First-principles data

Crystal; Case; Theory; Remark; Transition-state energy relative to the separated reactants [eV]; Ea from the adsorbed state [eV]; Change in transition-state energy due to the inhibitor (inhibited − uninhibited, most favorable site on each) [eV]
clean Ru(0001); "reaction Ru(EtCp)(NC4H4) → Ru(EtCp)* + NC4H4* (Ru(EtCp)(NC4H4) = (ethylcyclopentadienyl)(pyrrolyl)ruthenium) at a full inhibitor layer of bis(dimethylamino)dimethylsilane (bound by SiMe2(NMe2)2 → SiC6H17N2* + ½ H2; 1.9 per nm²), less one molecule per cell,, 1.57 nm² cell"; r2SCAN+rVV10; "not checked against measurements; an unconfirmed saddle"; -0.22; 1.34; 3.37